At the r²SCAN level, CuBeP (space group #129) shows an atomic volume of 12 Å³/atom.
According to r²SCAN, GeOsS (space group #31) has an atomic volume of 16 Å³/atom.